Computed values

Within rVV10, Br2 Ca1 O4 (No. 68) is found to have a softest optical mode frequency at q = 0 (negative if unstable) of 70.06 1/cm.
Co1 P1 S1 (No. 31) was studied in DFT-r2SCAN (remark: without LO-TO splitting), where its highest-frequency Γ mode without LO–TO splitting equals 470 1/cm.